1. trigonal Zr<sub>2</sub>Te<sub>3</sub>I (#164): r²SCAN+rVV10 calculated E<sub>gap</sub> 0.00 eV
2. rhombohedral Mg<sub>3</sub>N<sub>2</sub> (#167): GGA-PBE volume 12.3 Å³/atom
3. CsO3 (P21/m): r²SCAN D<sub>calc</sub> 3.69 g/cm^3, energy relative to competing phases 67 meV per atom, cohesive energy per atom 2.96 eV/atom
4. rhombohedral Cs<sub>3</sub>Cr<sub>2</sub>Cl<sub>9</sub> (#160): r²SCAN+U ΔE<sub>f</sub> -1.86 eV/atom
5. orthorhombic NbFeGa (#63): r²SCAN (remark: the magnetic order is undecided) net spin moment 0.00 μB per atom
6. orthorhombic Cs<sub>2</sub>PtAs<sub>2</sub> (#63): B3LYP calculated E<sub>g</sub> (direct) 2.25 eV, D<sub>calc</sub> 5.38 g/cm^3
7. monoclinic RbMoS<sub>2</sub> (#15): r²SCAN+rVV10 calculated E<sub>gap</sub> 0.00 eV
8. orthorhombic Cs<sub>9</sub>Mn<sub>5</sub>F<sub>24</sub> (#47): r²SCAN+U (remark: the magnetic order is undecided) highest magnetic moment on any atom 3.35 μ_B, magnetization 0.06 T, lowest energy among non-FM spin configurations, referenced to FM -9 meV per magnetic atom
9. FeBe (P4/mmm): r²SCAN calculated E<sub>gap</sub> 0.00 eV
10. orthorhombic AgI (#62): r²SCAN net spin moment 0.00 μB per atom
11. rhombohedral NiSnO<sub>3</sub> (#148): r²SCAN net spin moment 0.00 μB per atom
12. cubic Ni<sub>3</sub>Fe<sub>2</sub>TiO<sub>8</sub> (#212): r²SCAN+U (remark: the magnetic order is undecided) net spin moment 0.29 μB per atom [measured: Ni1.5FeTi0.5O4 (alloy, spinel, Fd-3m): saturation moment per atom 0.207 μB (from measurements above 20 K)]